Q: What does HSE06 give for the (010) facet of Cd₅Se₃Te₂ in R3m (8.8 Å film)?
A: The IP is 6.03 eV.

Q: What does MS1 give for GaTi₂C in R3̄m (remark: doubtful: it includes the strain energy of another functional's geometry)?
A: The E_form is -0.77 eV per atom.

Q: What does LC-ωPBE give for Al₃GaSb₂As₂ in Amm2?
A: The bulk modulus K is 78 GPa.

Q: What does optB88-vdW give for Bi₂Y₄AsTe in P2/m?
A: The average DOS within approximately ±0.4 eV of the Fermi level is 0.326 states/eV per atom.

Q: What does mBEEF give for an aluminum-on-mercury substitution (Al_{Hg}) in ZnHgCd₂Te₄ in P4̄2m (1 in 4)?
A: The calculated largest eigenvalue gap in the neighborhood of the Fermi level is 0.710 eV and the calculated HOMO-LUMO gap is 0.000 eV.

Q: What does SevenNet-0 (machine-learned potential) give for CrCoPt2 in I4/mmm (remark: not the ground state)?
A: The bulk modulus K is 183 GPa.

Q: What does MACE-MPA-0 (machine-learned potential) give for a zinc-on-gallium substitution (Zn_{Ga}) in AlGaAg₂O₄ in I4̄ (1 in 4)?
A: The substitutional energy is 2.09 eV.

Q: What does HSE06+D3(BJ) give for Re₂Mo₂S₅Te₃ in Pm?
A: The calculated energy gap is 0.00 eV.

Q: What does HSE06 give for the (001) facet of rock-salt SrPo (6.8 Å film)?
A: The electron affinity (EA) is 2.33 eV.

Q: What does PBEsol give for Zr substituting for Ti in Ruddlesden-Popper Sr2TiO4 in I4/mmm (1 in 5)?
A: The unit cell dimension a is 3.921 angstrom, the length of lattice vector c is 12.56 angstrom, the mean distance between the dopant and its 6 nearest neighbours is 2.056 angstrom and the change in average atomic volume is 2.634 %.

Q: What does SCAN give for the (101̄1) facet of ilmenite-type MgGeO₃ in R3̄ (12.3 Å film) (remark: doubtful: it includes the strain energy of another functional's geometry)?
A: The specific surface energy is 1.90 J m-2.

Task: estimate the PBEsol result for a vanadium-on-bismuth substitution in eulytite (Bi₄Si₃O₁₂) (1 in 8).
Answer: total spin moment ms of the cell 2 Bohr magnetons and maximum site-projected spin moment 1.534 Bohr magnetons